First-principles data

[DFT-r2SCAN] V2CPb (P63/mmc), using the V2CSn cell parameters (remark: without LO-TO splitting): maximum zone-center phonon frequency (no LO-TO splitting) = 712 cm^-1
[DFT-HSE06] Zn2Sn2AsBi3 (C2): ΔHf = 0.0 eV atom⁻¹
[DFT (LDA)] Rb2CaMgBi2 (P-4m2): reciprocal of the direction-averaged inverse hole effective mass = 0.668 m₀
[LDA (VWN)] NbTiAl (Imma), using the NbVAl cell parameters: D(E) averaged from about 0.2 eV below to about 0.2 eV above EF = 0.931 states/eV per atom
[DFT-PBEsol] Ba2SH2 (P-3m1), pressurized to 6 GPa: lowest Γ-point phonon frequency excluding acoustic modes (imaginary reported as negative) = 81.51 cm^-1, average high-frequency dielectric constant = 4.814, long-wavelength index of refraction (isotropic average) = 2.194, birefringence (ne − no) = 0.015
[BEEF-vdW] LiSr2AgSb2 (P-6m2) (remark: without LO-TO splitting): maximum zone-center phonon frequency (no LO-TO splitting) = 409 cm^-1
[PET-OMat-S (machine-learned potential)] Ta4Mo3 (P6/mmm): compression modulus = 209 GPa
[DFT-PBEsol] Sr4PbSe5 (I4/m): volume = 30 Å^3/atom
[SCAN] AlNbO4 (I-4m2), +1% biaxial strain in the (001) plane: ΔE vs. the undeformed cell = 2.366 meV atom⁻¹, ⟨σ∥⟩ (tension positive) = 3.479 GPa
[SevenNet-0 (machine-learned potential)] Mg2Cd3Se3Te2 (R3m): C44 = 10.95 GPa, ν (Hill average) = 0.358, isotropic aggregate VP = 3.500 km s⁻¹, polycrystalline transverse sound velocity = 1.647 km s⁻¹, θD from elastic constants = 175.2 K
[PET-OMat-S (machine-learned potential)] ZrNbSi2 (P21/m) (remark: without LO-TO splitting): maximum zone-center phonon frequency (no LO-TO splitting) = 417 cm^-1
[PET-MAD-S 1.6 (machine-learned potential)] PbNb2O6 (C2/m): compression modulus = 87 GPa
[DFT-PBEsol] Ni3PtAl4 (Pmmm): computed energy gap = 0.0 eV
[r2SCAN+D3(BJ)] CsKIn2O2 (Cm): ΔHf = -1.3 eV atom⁻¹
[evGW0@r2SCAN] HfSiGe2O8 (Pmmm): computed energy gap = 4.0 eV
[SCAN] BaHfIrAl (F-43m): median energy of optical excitations = 1.795 eV